Computed values

We ran PBEsol on Rb2AuCl (space group Cmcm) (+2.4% uniaxial strain along [010], other dimensions held) and found that its energy relative to the unstrained cell is 1.518 meV/atom and its uniaxial stress, positive in tension is 0.543 GPa.

When GeSiO4 (space group Cmmm) (+2% equibiaxial strain in (001)) is calculated with GAM, the energy relative to the unstrained cell is 5.996 meV/atom and the mean in-plane stress, positive in tension is 5.577 GPa.